Computed values

Compound	Space group	Theory	Volume per atom [A^3/atom]
Ti2CN	P4/mmm	GGA-PBEsol	9.6